| Crystal | Space group | Functional | Relative energy E_rel (reference: I212121 ordering) [meV/atom] |
|---|---|---|---|
| AlCuSTe | Pmm2, orthorhombic | MACE-MPA-0 (machine-learned potential) | -6.969 |
| SnMgCSe | Aem2, orthorhombic | PBEsol | 47.63 |